Calculations on the point defect P_Se in ordered GeSe₀.₇₅S₀.₂₅ [P-1] (chemically ordered alloy, 2i position bonded to 3 germanium atoms at 2.56 Å on average, referenced to the pure elemental phases) with HSE06 (remark: not checked against measurements) yield a midgap formation energy of 0.87 eV, a preferred defect charge q with the electron chemical potential at mid-gap of -1 e, a formation energy in the +1 charge state with the Fermi level at the valence band maximum of 1.47 eV and a formation energy in the -1 charge state with the Fermi level at the valence band maximum of 1.60 eV.